First-principles data

Compound  Space group  System  Method  Remark  Result
cyclo[CH$_2$CH$_2$CH$_2$CH$_2$CH$_2$]* → cyclo[CH$_2$CH$_2$CH$_2$CH$_2$CH]* + H* on Ru(0001)  -  -  r2SCAN+rVV10//rev-vdW-DF2  the same calculation in rev-vdW-DF2 missed its lab check  transition-state energy relative to the adsorbed reactant 0.63 eV; transition-state energy referenced to the vapour-phase reactant -0.16 eV
the reaction CH3CH(C)NC(CH3)NCH(CH)CH3* → CH3CH(C)NC(CH3)N* + CH3CHCH* on Co(0001)  -  -  r2SCAN+rVV10//rev-vdW-DF2  not checked against measurements; its magnetic state may differ from rev-vdW-DF2's  reaction energy with each species adsorbed separately -0.32 eV
gas-phase reaction SiCl(CH3)3 + Si(CH3)(OSiH3)3 → Si(CH3)4 + SiCl(OSiH3)3  -  second reactant: a molecular model of a methyl; surface modeled: a low-k organosilicate  PBE0-D3(BJ)//ωB97X-D3(BJ)  not checked against measurements; another of the model's groups binds in the highest saddle, which may lie too low  relative enthalpy ΔH of the singlet TS in step 2 of 2 at 298 K (separated reactants as zero) 211.9 kJ/mol
InGaZnO$_4$ with an amorphous structure  -  Zn atom (bonded to 4 O; 3.47 Å from the defect) at an O vacancy holding one H (charge -1; as H on metal; the missing O was bonded to 1 In, 1 Ga and 2 Zn; nearest metals Ga at 2.0 Å, In at 2.1 Å, Zn at 2.3 Å, Zn at 2.4 Å and In at 3.6 Å)  DFT (r2SCAN)  not checked against measurements; a learned potential made the glass; it may ionize in a larger cell; metals trap two of the electrons, and in HSE06 such forms are almost never as stable as charge +1; without the cell's charged background, about 0.2 eV higher per unit of positive charge; with the core hole its sign may differ  initial-state Zn 1s core-level binding energy shift relative to the Zn average in the defect-free film -0.29 eV; initial-state ΔBE(Zn 1s) vs. the same atom without the defect 0.04 eV
Zr$_5$Al$_4$  P6$_3$/mcm  -  optB88-vdW//rev-vdW-DF2  not checked against measurements  Gibbs free energy of formation at 200 °C (harmonic approximation) -0.408 eV per atom; Gibbs free energy of formation at 300 °C (harmonic approximation) -0.404 eV per atom; Gibbs free energy of formation at 400 °C (harmonic approximation) -0.400 eV per atom
gas-phase reaction SiCl3(NiPr2) → SiCl3 + NiPr2  -  -  a collision-limit estimate on PBE0-D3(BJ)  not checked against measurements  log₁₀ of the upper-bound high-pressure-limit rate coefficient in s⁻¹ at 200 °C -21.3; log₁₀ of the upper-bound high-pressure-limit rate coefficient in s⁻¹ at 300 °C -14.0; log₁₀ of the upper-bound high-pressure-limit rate coefficient in s⁻¹ at 400 °C -8.9
fragmentation of surface-bound SiH$_3$SiH$_2$SiH$_2$ into SiH$_2$SiH$_2$ and SiH$_3$ adsorbates on ZrSi$_2$(021) (Si as the terminating layer, unit cell edges c < a < b)  -  -  harmonic transition-state theory on RPBE//rev-vdW-DF2  -  log10 of the forward rate constant in s⁻¹ at 200 °C 8.2; log10 of the forward rate constant in s⁻¹ at 300 °C 9.0; log10 of the forward rate constant in s⁻¹ at 400 °C 9.6; 300 °C reverse rate constant per site at unit coverages, log10(k/s⁻¹) -2.9
rutile TiO2 with 2 Y for Ti and 1 O vacancy in 8 formula units  -  lowest arrangement found, (110) film at -2% biaxial strain, space group P1  r2SCAN+rVV10  not checked against measurements; for one orientation of the dopants  energy of the strained cell relative to the stress-free cell 37.8 meV per formula unit; average in-plane stress (tensile positive) -7.9 GPa
ilmenite-type NdAlO3  -  stress-free  HSE06 on r2SCAN+rVV10 geometries  not checked against measurements; the ilmenite-type cell's phonons weren't tested  relative energy (perovskite = 0) 1281.2 meV per formula unit
3-hexyne adsorbed on bare RuO2(110)  -  coverage 0.85 per nm², intact  vdW-DF2  -  shortest C_ads–O_surf bond distance 1.35 angstrom
clean silicon (001) surface with a 2×1 reconstruction  -  reaction GeH2(g) → GeH2* (addition to dangling bonds; the Ge atom bridges the two sites) at neighbouring atoms of two dimers in one row (bare Si and bare Si), surface supercell of 2.36 nm²  r2SCAN+rVV10  -  TS bond distance Ge-Si, shorter of the two bonds formed in the reaction 2.41 angstrom; distance between Ge and Si at the transition state, the longer of two bonds the reaction forms 3.01 angstrom; lower bound on the size of the imaginary frequency along the reaction coordinate at the TS 134 cm^-1
corundum (aluminum(III) oxide)  -  $\mathrm{Cl_{O}}$-$\mathrm{V_{Al}}$ pair, charge -1, spin 1/2, about C1 symmetry, nucleus: Al with 6 O at 1.82 to 1.99 Å, 1.93 Å from the atom with the most spin  DD-PBE0 on HSE06 geometries  the isotropic part lacks core polarization  isotropic hyperfine parameter a for ²⁷Al -22.9 MHz; ²⁷Al anisotropic hyperfine constant b (A∥ = a + 2b) 1.16 MHz
gaseous YH3⁺  -  doublet, rearranged, cation of: yttrium trihydride  ωB97X-D3(BJ)  -  harmonic wave number ν̃ of vibration 1 of 6 in order of increasing energy 234 cm^-1; harmonic wave number ν̃ of vibration 2 of 6 in order of increasing energy 454 cm^-1; harmonic wave number ν̃ of vibration 3 of 6 in order of increasing energy 836 cm^-1; harmonic wave number ν̃ of vibration 4 of 6 in order of increasing energy 954 cm^-1; harmonic wave number ν̃ of vibration 5 of 6 in order of increasing energy 1618 cm^-1; harmonic wave number ν̃ of vibration 6 of 6 in order of increasing energy 3776 cm^-1
AlH$_3$I* + ScI$_2$* → AlH$_2$I* + ScHI$_2$* on Al$_3$Sc(111) (Al/Sc termination)  -  -  harmonic transition-state theory on r2SCAN+rVV10//rev-vdW-DF2  the same calculation in rev-vdW-DF2 missed its lab check on barriers; the barrier may be too low, as DFT didn't follow the whole path  300 °C reverse rate constant per site at unit coverages, log10(k/s⁻¹) 8.1
bare Mo(110)  -  reaction [C5H13O2Si]* + Hf(NMe2)4 → NMe2* + [C5H13O2Si]Hf(NMe2)3* (Hf(NMe2)4 = tetrakis(dimethylamido)hafnium) at a full inhibitor layer of trimethoxy(propyl)silane (bound by Si(nPr)(OMe)3 → SiC5H13O2* + CH2O* + ½ H2; 2.0 per nm²), 1.54 nm² cell, gas at 10 Pa  transition-state theory on rev-vdW-DF2//r2SCAN+rVV10  not checked against measurements; an unconfirmed saddle; with estimated vibrations  log10 of the surface reaction rate constant relative to the adsorbed state, k in s⁻¹, T = 250 °C -13.7
NH$_2$/NH-terminated amorphous Si$_3$N$_4$ (4.3 NH$_2$/nm², 4.3 NH/nm²)  -  reaction C2H3O2* + H2O → AcOH + OH* at a full inhibitor layer of acetic acid (bound by AcOH + NH2* → C2H3O2* + NH3; 4.3 per nm²), lateral cell area 1.16 nm², under 10 Pa of gas  transition-state theory on rev-vdW-DF2//r2SCAN+rVV10  r2SCAN+rVV10 missed its lab check on layers' densities and losses; its edge-sharing tetrahedra may be unusually reactive; one patch of a glass that a learned potential made; the slab has a lower form  E$_a$ for desorption of the gaseous product (Arrhenius, 250 °C) 0.70 eV; log10[k$_{des}$(product) (s⁻¹)] at 250 °C 10.8
bare α-quartz SiO2(0001), closed by siloxane bridges  -  surface O atom (bonded to 2 Si; 0.1 Å below the surface's top heavy atom; one of 21 alike)  PBEsol ΔSCF on r2SCAN+rVV10 geometries  its lab check passed, but had no case like this  O 1s CEBE (vs. vacuum, calibrated to one measured line) 538.63 eV; ΔE$_B$(O 1s) relative to the substrate line 0.35 eV
copper dialuminide  I4/mcm  $\mathrm{P_{i}}$, P_PH$_3$ = P_H$_2$ = 1 bar, solid solution only, compounds not considered  r2SCAN+rVV10 on rescaled r2SCAN geometries  not checked against measurements  log10 of the phosphorus solubility (atoms per host atom) at 100 °C -11.5; log10 of the phosphorus solubility (atoms per host atom) at 400 °C -5.9; log10 of the phosphorus solubility (atoms per host atom) at 800 °C -3.1
m-hafnium(IV) oxide  -  $\mathrm{Si_{Hf}}$-$\mathrm{H_{i}}$ pair, charge +1, C1 symmetry, local vibrational mode: the 4th highest of 6, mainly a stretch of O-Si  DFT (r2SCAN)  its lab check passed, but had no case like this  wave number within the harmonic approximation 886 cm^-1; wavenumber ν̃ in the harmonic approximation (Si-30 replacing Si-28 on the defect's Si site) 881 cm^-1; harmonic wavenumber after ¹⁶O → ¹⁸O isotopic substitution of one oxygen atom 1.64 Å from the defect's silicon 854 cm^-1
the intermediate in the aqueous cleavage of the In-O bond of In(OH)2(H2O)-OIn(OH)2(H2O) (a cluster model of In2O3) by HF2⁻ with NH4⁺  -  3 further explicit waters, etchant at 1 mol/L, its parts already together, a path on which the metal first binds the new group; at this point: with the bond whole and a new group other than water on the metal  B3LYP-D4/C-PCM  -  indium–oxygen separation along the bond to the leaving group 2.153 angstrom; interatomic distance between In and F in the new bond 2.146 angstrom; angle θ between the newly formed bond and the bond to the leaving group (LG) 85 °
tetragonal (P42/nmc) Hf$_{0.25}$Zr$_{0.75}$O$_2$ with uncompensated O vacancies on 3.12% of the O sites  -  zero stress, one Zr$_{24}$Hf$_8$O$_{62}$ special quasirandom structure (SQS)  DFT (PBEsol)  the same calculation in r2SCAN+rVV10 missed its lab check  average low-frequency dielectric constant at constant strain 56.9; lowest eigenvalue of the clamped static dielectric tensor 19.7; intermediate principal clamped static permittivity ε^S 74.9; largest principal static dielectric constant at fixed strain 76.2
α-AlF$_3$(01$\bar{1}$2) at its fivefold-coordinated site  -  reaction Al(NH2)2* + F* → Al vacancy + AlF(NH2)2(g) at a top Al atom (originally bonded to 5 F), cell area 1.92 nm²  rev-vdW-DF2//r2SCAN+rVV10  not checked against measurements  desorption energy of the volatile etch product 5.26 eV
H⁺ release in aqueous medium ([OsO$_4$] + H$_2$O ⇄ [OsO$_4$(OH)]⁻ + H⁺)  -  -  r2SCAN-D4/SMD//B3LYP-D4 with 12 explicit outer waters  the same calculation in ωB97M-V/SMD missed its lab check; the method's mean absolute error on like measurements is 2.6 log units; a relaxation didn't converge  acid dissociation constant (pKa) at 25 °C 9.6
diamond (carbon)  -  $\mathrm{O_{C}}$, charge +1, spin 1/2, about C3v symmetry, nucleus: C with 3 C at 1.48 Å, with the most spin  PBEsol on HSE06 geometries  -  ¹³C isotropic hyperfine parameter a$_{iso}$ 98.5 MHz; b(¹³C) (where A∥ = a + 2b) 69.3 MHz; net unpaired spin inside the atomic Voronoi polyhedron 0.587 electrons
one Mo atom on free-standing monolayer 1T-HfSe2 with two Se vacancies, one in each face and as close as they can be  -  where it lands, in a periodic sheet of 46 atoms  r2SCAN+rVV10  -  energy of the highest occupied state referenced to the atom-side vacuum level -4.90 eV; lowest unoccupied level relative to vacuum on the atom side -4.61 eV
oxidative addition of HI to Ir(acac)(CO) to form IrH(acac)I(CO) in the gas phase  -  acac: acetylacetonate  PW6B95-D3(BJ)//ωB97X-D3(BJ)  the same calculation in ωB97M-V missed its lab check on transition metals' reaction enthalpies  Δ$_r$H(298 K) -230.7 kJ/mol
isolated system of one neutral germanium atom and one neutral molybdenum atom  -  lowest state found, V(r)/(Z_1Z_2e²/4πε_0r)  scalar-relativistic r2SCAN  not checked against measurements  φ(r = 0.3 Å) 0.132; φ(r = 0.35 Å) 0.104; φ(r = 0.4 Å) 0.0818; φ(r = 0.45 Å) 0.0662; φ(r = 0.5 Å) 0.0542; φ(r = 0.6 Å) 0.0343
F⁺ fragment ion production via e⁻ + CH$_2$FCl → CH$_2$Cl + F⁺ + 2e⁻ in the gas phase  -  -  B2GP-PLYP-D3(BJ)//ωB97X-D3(BJ)  this method's mean absolute error is over its lab check's limit  reaction threshold energy from thermochemistry at 0 K 21.96 eV
monoclinic zirconium(IV) oxide  -  $\mathrm{As_{O}}$, charge 0, spin 1/2, on the O site with 3 Zr at a mean 2.09 Å, about C1 symmetry, nucleus: Zr with 6 O at 2.03 to 2.27 Å and 1 As at 2.83 Å, 2.83 Å from the atom with the most spin  r2SCAN on HSE06 geometries  this charge is never the stable one; the isotropic part is numerically unsure by about 3 MHz; the isotropic part lacks core polarization; in a test radical the isotropic part was over 25% off the all-electron value  isotropic hyperfine parameter a for zirconium-91 -13.4 MHz
the reaction Ni(CH2CHCH2)(Cp)* → Ni(Cp)* + CH2CHCH2* on Ni(111)  -  -  RPBE//rev-vdW-DF2  the path may rise further; only an estimate, as no saddle converged; the reactant is unbound in this method, so this means little  transition-state energy relative to the adsorbed reactant 0.54 eV
the reaction Si2* → 2 Si* on Al/Ir-terminated IrAl(110)  -  -  RPBE//rev-vdW-DF2  not checked against measurements  reaction energy with each species adsorbed separately -0.71 eV
clean W(110) surface  -  MoOF4 adsorbed on a full inhibitor layer of acetylacetone (enol) (bound by Hacac → C5H7O2* + ½ H2; 2.7 per nm²), less one molecule per cell,, supercell area of 1.48 nm²  transition-state theory on optB88-vdW//r2SCAN+rVV10  not checked against measurements; its electronic state is in doubt; with estimated vibrations  k$_B$ T² d ln k$_{des}$/dT for molecular desorption at 400 °C 4.02 eV; log10[k$_{des}$,mol (s⁻¹)] at 250 °C -20.3; log10[k$_{des}$,mol (s⁻¹)] at 400 °C -11.6; log10[k$_{des}$,mol (s⁻¹)] at 550 °C -6.1